Calculated properties

| formula | space group | functional | result |
|---|---|---|---|
| LaPd4Au2 | I4/mmm, #139 | DFT-r2SCAN | mean La Bader volume 19.9 Å3; mean Pd Bader volume 17.6 Å3; mean Au Bader volume 18.7 Å3 |
| PtGeS | P213 | r2SCAN shifted to the HSE06 gap | optical absorption coefficient for vertical transitions at a wavelength of 589 nm 16 per μm; η_max of an ideal 0.5 μm thick solar cell (direct transitions only) 18.2 % |
| CuHg2GaSe4 | I-4, #82 | r2SCAN+rVV10 | elastic tensor component C16 -0.6 GPa |
| Co2Pd5Pt4 | P2/m, #10 | DFT-r2SCAN | mean Co Bader volume 9.7 Å3; mean Pd Bader volume 15.0 Å3; mean Pt Bader volume 16.9 Å3 |